Within TASK, a Ga vacancy near the buried interface between amorphous SiO2 (top) and amorphous InGaZnO4 (bottom) (2.6 Å into the a-InGaZnO4 from interface 1) (remark: one site in one model; the glass itself may hold the carrier; includes a wider rearrangement of the stack; the same calculation in HSE06 missed its lab check) is found to have a -1/-3 CTL referenced to the VBM of amorphous InGaZnO4 of 0.61 eV.